DFT results

1. NiAl in Pm-3m, step along [010] on the Al-terminated (100) surface, vicinal (501), terrace width = 14.3 Å, step height = 1 layer, unreconstructed, minimum-energy edge termination (PBEsol, midpoint μ), CN_min = 8 (Al), Al deficit vs bulk + terraces = 0.5 atoms/period: LDA on rescaled PBEsol geometries (remark: the same calculation in r2SCAN+rVV10 missed its lab check; not converged with the slab's thickness or the k-mesh) step formation energy per period (chemical potentials midway between the pure elements' limits) 38 meV, step formation energy per length (chemical potentials midway between the pure elements' limits) 13.4 meV/Å, step formation energy per period (Ni-rich, at pure Ni's chemical potential) -317 meV, step formation energy per period (Al-rich, at pure Al's chemical potential) 393 meV